Computed values

Compound & Symmetry & Case & Theory & Result & lab value \\
\hline
CuGeTe & Pmn21 & - & r²SCAN & average DOS within approximately ±0.2 eV of the Fermi level 0.447 states/eV per atom; orientationally averaged unscreened plasma frequency 4.754 eV; direction-averaged ρλ 14.40 10⁻¹⁶ Ω m² & - \\
CsGeSb & P3m1 & - & RPA@r²SCAN & E_form -0.30 eV/atom & - \\
Ca3AsF3 & P2_1/m, monoclinic & - & r²SCAN & calculated band gap Eg 1.07 eV & - \\
Sn5C3Si2 & Cm, monoclinic & - & PET-MAD-S 1.6 (machine-learned potential) & E_form 0.64 eV/atom & - \\
TiAl2MgO6 & R3, rhombohedral & under uniaxial strain of -1.2% in the [0001] direction & HSE & calculated band gap Eg 5.34 eV & - \\
BeMgGe2As4 & I-42m & - & GGA-PBEsol & wavenumber of the lowest-lying optical phonon at the Brillouin zone centre (negative if imaginary) 74.68 cm⁻¹ & - \\
Zn2Cd4SeS3Te2 & C2, monoclinic & -4.5% isotropic strain within the (001) plane & MACE-MPA-0 (machine-learned potential) & cell volume per atom 26.8 A^3/atom & - \\
Si4C3Ge & P-43m & +3% biaxial strain in the (001) plane & PBEsol+D3(BJ) & cell volume per atom 12.9 A^3/atom & - \\
MoWS2Se2 & P-6m2, hexagonal & - & rVV10 & wavenumber of the lowest-lying optical phonon at the Brillouin zone centre (negative if imaginary) 23.77 cm⁻¹ & - \\
InMg2AgO4 & I-42m, tetragonal & - & HISS & average electron effective mass 0.34 m₀ & - \\
aluminum monoxycarbide & P-4m2, tetragonal & - & GGA-PBEsol & incompressibility 156 GPa & - \\
potassium azide & R-3m, rhombohedral & - & GGA-PBEsol & static relative permittivity 4.4 & KN3 (I4/mcm): static permittivity = 6.9 \\